DFT results

| Formula | Space group | Method | Result | measured |
|---|---|---|---|---|
| CuTaO3 | R-3c | r2SCAN+U | shear modulus 86 GPa | - |
| HfZrOs2 | P4/mmm | DFT (r2SCAN) | shear modulus 120 GPa; Young's modulus 307 GPa | - |
| UWO6 | P21 | r2SCAN+U | shear modulus 57 GPa; Young's modulus 124 GPa | - |
| MnFeSi2 | P21 | DFT (r2SCAN) | shear modulus 108 GPa; Young's modulus 275 GPa | - |
| Ga2SnBi2 | I4/mmm | r2SCAN+rVV10 | shear modulus 12 GPa; Young's modulus 34 GPa | - |
| LiB | P63/mmc | DFT (r2SCAN) | shear modulus 46 GPa; Young's modulus 114 GPa | - |
| MgAl2Ta2O9 | Cc | DFT (r2SCAN) | shear modulus 101 GPa; Young's modulus 256 GPa | - |
| chalcopyrite CdSiAs2 | - | DFT (r2SCAN) | shear modulus 35 GPa; Young's modulus 89 GPa | - |
| Mg4Ti5N9 | C2/m | DFT (r2SCAN) | shear modulus 179 GPa; Young's modulus 426 GPa | - |
| ZnIn3AsSe4 | P1 | r2SCAN+rVV10 | shear modulus 20 GPa; Young's modulus 51 GPa | - |
| RhAl3 | P63/mmc | DFT (r2SCAN) | shear modulus 69 GPa; Young's modulus 178 GPa | - |
| TiTc2Sb | Fm-3m | DFT-PBEsol | shear modulus 105 GPa; Young's modulus 274 GPa | - |
| ω-WB2 | - | DFT (r2SCAN) | shear modulus 238 GPa; Young's modulus 578 GPa | - |
| Gd2FeOsB4 | P21/m | DFT (r2SCAN) | shear modulus 115 GPa; Young's modulus 280 GPa | - |
| TlLaSe2 | R-3m | r2SCAN+rVV10 | shear modulus 21 GPa; Young's modulus 55 GPa | - |
| Dy2PS | R-3m | DFT (r2SCAN) | shear modulus 64 GPa; Young's modulus 158 GPa | - |
| Nd14Cu2P6S7 | Pmmm | DFT (r2SCAN) | shear modulus 51 GPa; Young's modulus 129 GPa | - |
| Zr3B4N | R-3m | DFT-PBEsol | shear modulus 213 GPa; Young's modulus 499 GPa | - |
| TiMoRe2 | P4/mmm | DFT (r2SCAN) | shear modulus 144 GPa; Young's modulus 370 GPa | - |
| CuReO4 | P3121 | r2SCAN+U | shear modulus 4 GPa; Young's modulus 11 GPa | - |
| CsAlTiO4 | F-43m | DFT (r2SCAN) | shear modulus 30 GPa; Young's modulus 82 GPa | - |
| BaNi4O8 | R-3m | r2SCAN+U | shear modulus 46 GPa; Young's modulus 119 GPa | - |
| Sr2RhCd | P21/m | DFT (r2SCAN) | shear modulus 16 GPa; Young's modulus 42 GPa | - |
| V2C | P-3m1 | DFT (r2SCAN) | shear modulus 98 GPa; Young's modulus 258 GPa | - |
| W2Se3S | P-6m2 | r2SCAN+rVV10 | shear modulus 39 GPa; Young's modulus 95 GPa | - |
| ScHfZrN3 | P3m1 | DFT (r2SCAN) | shear modulus 175 GPa; Young's modulus 425 GPa | - |
| Fe3N | C2221 | DFT (r2SCAN) | shear modulus 76 GPa; Young's modulus 198 GPa | Fe3N (ε, P6322): shear modulus = 78 GPa, Young's modulus = 203 GPa |
| LiMg6B2 | P3m1 | DFT-PBEsol | shear modulus 30 GPa; Young's modulus 75 GPa | - |
| AlB2 | I41/amd | DFT (r2SCAN) | shear modulus 116 GPa; Young's modulus 294 GPa | AlB2 (P6/mmm): Young's modulus = 500 GPa (single crystal, platelets, tensile, in platelet plane) |
| alpha-LiAlO2 | - | DFT (r2SCAN) | shear modulus 115 GPa; Young's modulus 278 GPa | - |
| TlAlP2 | I-42d | DFT (r2SCAN) | shear modulus 39 GPa; Young's modulus 99 GPa | - |
| Mn3N | P6322 | DFT (r2SCAN) | shear modulus 77 GPa; Young's modulus 181 GPa | - |